DFT results

formula	symmetry	case	method	remark	result
CsRbH2I4	I422, tetragonal	-	MS2	doubtful: it includes the strain energy of another functional's geometry	formation energy -0.89 eV per atom
SrPb5Se6	C2/m, monoclinic	pressurized to 1.5 GPa	r²SCAN	without LO-TO splitting	highest zone-center phonon 153 cm⁻¹
CsHgInCl6	P312, trigonal	-	GGA-PBEsol	doubtful	hole mass (harmonic mean over directions) 4.250 m_e
HfAgZn	P4/nmm, tetragonal	-	GGA-PBEsol	-	phonon-limited resistivity at 300 K 23.8 μΩ cm
BaMg2As2	I4/mmm, tetragonal	-	r²SCAN	-	shear modulus (Hill average) 23.16 GPa; Young's modulus (Hill average) 59.26 GPa; elastic constant C11 107.8 GPa; elastic constant C12 10.81 GPa; elastic constant C13 23.33 GPa
GaPOTeSe2	P1, triclinic	-	GGA-PBEsol	-	formation energy -0.57 eV per atom
CaIn2Te4	Cccm	-	PET-OMAD-S (machine-learned potential)	-	bulk modulus 27 GPa
SiS2	P3221	-	HSE	-	calculated smallest direct gap 3.705 eV